PBEsol predicts that a (110) slab of Al5CuRu4 (slab thickness ca. 9 Å, Miller indices {310} referred to the underlying cubic lattice) has an electronic density of states near the Fermi level (within about 0.2 eV) of 0.702 states/eV per atom.
PBEsol gives a (110)-oriented surface of CN3Nb2Ti2 in P4/mmm (t_film = 8.6 Å) an electronic density of states near the Fermi level (within about 0.2 eV) of 0.465 states/eV per atom.
PBEsol gives a (001) slab of nickel monosilicide (ca. 8 Å thick, outermost nickel exchanged for cobalt) an electronic density of states near the Fermi level (within about 0.2 eV) of 0.437 states/eV per atom.
rVV10 gives Pt3SSe2Te3 in Cm an electronic density of states near the Fermi level (within about 0.2 eV) of 0.312 states/eV per atom.
SG4 predicts that a (0001)-oriented surface of D024 Pt3Zr in P63/mmc (t_film = 6.9 Å) has an electronic density of states near the Fermi level (within about 0.2 eV) of 0.644 states/eV per atom.
PBEsol predicts that AgIn3Pt2Y3 in P-62m has an electronic density of states near the Fermi level (within about 0.2 eV) of 0.515 states/eV per atom.
LDA predicts that Mo3V4 in R-3m has an electronic density of states near the Fermi level (within about 0.2 eV) of 0.860 states/eV per atom.
HSE06 gives a (100) film of SrAu5Zn (about 11 Å thick, with Pd for the outermost Au) (remark: doubtful) an electronic density of states near the Fermi level (within about 0.2 eV) of 0.297 states/eV per atom.
PBEsol gives a (100) slab of Cr4Ru (thickness ≈ 10 Å, indexed as {210} in the underlying cubic cell, Ta substituted for the outermost Cr) an electronic density of states near the Fermi level (within about 0.2 eV) of 1.151 states/eV per atom, a spin polarization near the Fermi level of -3.53 % and a maximum local spin moment of 0.280 Bohr magnetons.
r2SCAN predicts that a (101)-oriented surface of Ni2RuY3 in P4/mmm (t_film = 12.7 Å) has an electronic density of states near the Fermi level (within about 0.2 eV) of 0.676 states/eV per atom.
r2SCAN predicts that Ni2Pd in Immm has an electronic density of states near the Fermi level (within about 0.2 eV) of 1.266 states/eV per atom, an average v_F of 2.920 10⁵ m/s, a spin polarization near the Fermi level of -79.37 % and a maximum local spin moment of 0.839 Bohr magnetons.
r²SCAN+SOC gives a (001)-oriented surface of LaMgSn in I4/mmm (t_film = 8.2 Å) an electronic density of states near the Fermi level (within about 0.2 eV) of 0.186 states/eV per atom.
LDA gives IrPdRu in P3m1 an electronic density of states near the Fermi level (within about 0.2 eV) of 1.079 states/eV per atom.
HISS+SOC predicts that a (010)-oriented surface of BaBiGePt2 in P21/m (t_film = 7.0 Å) has an electronic density of states near the Fermi level (within about 0.2 eV) of 0.388 states/eV per atom.
HSE03 gives a (110)-oriented surface of GeIr in Pnma (t_film = 9.0 Å) an electronic density of states near the Fermi level (within about 0.2 eV) of 0.385 states/eV per atom.
r2SCAN gives a (100)-oriented surface of MoPt4Rh4 in I4/mmm (t_film = 16.3 Å) an electronic density of states near the Fermi level (within about 0.2 eV) of 1.129 states/eV per atom.